First-principles data

PET-OMat-S (machine-learned potential) run on D022 tantalum trialuminide, -1% uniaxial strain along [110] finished: energy relative to the unstrained structure = 1.387 meV/atom, uniaxial stress (+ tensile, − compressive) = -2.770 GPa
GGA-PBEsol run on CrTiCN (Cm), +3.6% biaxial strain in the (001) plane (remark: doubtful) finished: energy relative to the unstrained structure = 40.69 meV/atom
PET-OMAD-S+D3(BJ) (machine-learned potential) run on W3MoSe8 (Pmm2, No. 25), +4.5% biaxial strain in the (010) plane, other dimensions held finished: energy relative to the unstrained structure = 57.29 meV/atom, ⟨σ_∥⟩ (tension positive) = 9.862 GPa
SevenNet-l3i5 (machine-learned potential) run on CoNi2Cu2 (R3m, No. 160), +1% biaxial strain in the (0001) plane, other dimensions held finished: energy relative to the unstrained structure = 3.277 meV/atom, ⟨σ_∥⟩ (tension positive) = 4.536 GPa
PBE+D4 run on Ga2PSb (P-4m2, No. 115), +1.5% biaxial strain in the (001) plane, other dimensions held finished: energy relative to the unstrained structure = 4.856 meV/atom, ⟨σ_∥⟩ (tension positive) = 2.027 GPa
rigid-ion Morse (force field) run on MgZnO2 (I41/amd, No. 141), -0.5% uniaxial strain along [100] finished: energy relative to the unstrained structure = 0.184 meV/atom, uniaxial stress (+ tensile, − compressive) = -1.276 GPa
PET-MAD-S 1.6 (machine-learned potential) run on In3GaTe4 (I422, No. 97), -3% biaxial strain in the (110) plane finished: energy relative to the unstrained structure = 9.416 meV/atom, ⟨σ_∥⟩ (tension positive) = -1.680 GPa
MACE-MPA-0 (machine-learned potential) run on Pb3Ti2SnO9 (Cm, No. 8), -3% uniaxial strain along [001] finished: energy relative to the unstrained structure = 3.546 meV/atom, uniaxial stress (+ tensile, − compressive) = -2.669 GPa
GGA-PBE run on Al4N3F3 (C2, No. 5), +2% biaxial strain in the (001) plane, other dimensions held (remark: doubtful) finished: energy relative to the unstrained structure = 5.310 meV/atom
GGA-PBE run on CdZnSSe (Pmm2, No. 25), +1.6% uniaxial strain along [001] finished: energy relative to the unstrained structure = 0.715 meV/atom, uniaxial stress (+ tensile, − compressive) = 0.632 GPa
MACE-MPA-0 (machine-learned potential) run on Pt3In5Al (P3m1, No. 156), -1.5% uniaxial strain along [0001], other dimensions held finished: energy relative to the unstrained structure = 1.938 meV/atom, uniaxial stress (+ tensile, − compressive) = -1.922 GPa
PET-MAD-S 1.6 (machine-learned potential) run on In2CTe (R3m, No. 160), +1% biaxial strain in the (0001) plane finished: energy relative to the unstrained structure = 1.913 meV/atom, ⟨σ_∥⟩ (tension positive) = 1.232 GPa
PET-MAD-S 1.6 (machine-learned potential) run on ScTaP2 (P-3m1, No. 164), +2% biaxial strain in the (0001) plane finished: energy relative to the unstrained structure = 9.520 meV/atom, ⟨σ_∥⟩ (tension positive) = 4.434 GPa
LDA run on HgCdSeTe (Pmm2, No. 25), -4.5% biaxial strain in the (010) plane, other dimensions held finished: energy relative to the unstrained structure = 48.04 meV/atom, ⟨σ_∥⟩ (tension positive) = -6.128 GPa
GGA-PBE run on γ-lithium orthoarsenate (Pnma, No. 62), +0.75% biaxial strain in the (001) plane finished: energy relative to the unstrained structure = 0.354 meV/atom, ⟨σ_∥⟩ (tension positive) = 0.984 GPa
SevenNet-0 (machine-learned potential) run on InGaAlAs3 (P3m1, No. 156), +1.8% shear strain between [0001] and [11-20] finished: energy relative to the unstrained structure = 0.468 meV/atom, shear stress component = 0.332 GPa